Calculated properties

- AgIrF5 [C2/c]: r²SCAN formation energy -1.5 eV/atom